Calculated properties

Crystal  Space group  Case  Theory  Remark  Result
VCl2  C2/m  +3% shear strain between [010] and [001]  HISS  -  maximum site-projected spin moment 2.634 Bohr magnetons
NiSnF6  R-3  -  r2SCAN  -  maximum site-projected spin moment 1.773 Bohr magnetons
MnIn2S2Se2  P1  cell parameters taken from MnGa2S2Se2  r2SCAN  -  maximum site-projected spin moment 4.252 Bohr magnetons
FeCuC5N6O  I4mm  +2.4% biaxial (001) strain at constant perpendicular cell length  PBEsol+U  -  maximum site-projected spin moment 0.764 Bohr magnetons
Ba3NiO4  R-3c  uniaxial [11-20] strain of -1.2%  HSE06  -  maximum site-projected spin moment 1.513 Bohr magnetons; elastic strain energy 0.865 meV per atom; uniaxial stress (+ tensile, − compressive) -1.278 GPa
Li2MoOF5  Cm  -  AM05  -  maximum site-projected spin moment 0.892 Bohr magnetons
VSnO4  Cmmm  -  r2SCAN  -  maximum site-projected spin moment 0.884 Bohr magnetons
CaCoF6  R-3m  cell parameters taken from BaCoF6  r²SCAN+rVV10  -  maximum site-projected spin moment 3.472 Bohr magnetons
Cu2MnSiSe4  I-42m  biaxially strained by +1.6% in the (001) plane  r²SCAN+rVV10  -  maximum site-projected spin moment 4.431 Bohr magnetons; elastic strain energy 2.656 meV per atom; mean in-plane stress σ_∥ (positive = tensile) 1.240 GPa
CuSiO3  Pmma  +1.5% uniaxial strain along [010]  r²SCAN+D3(BJ)  not the ground state  maximum site-projected spin moment 0.723 Bohr magnetons; elastic strain energy 2.815 meV per atom; uniaxial stress (+ tensile, − compressive) 5.348 GPa
NiCu3  Pm-3m  cell parameters taken from NiPt3  r2SCAN  -  maximum site-projected spin moment 0.000 Bohr magnetons
Ba3Mn2O8  R-3m  -  r²SCAN+rVV10  -  maximum site-projected spin moment 1.535 Bohr magnetons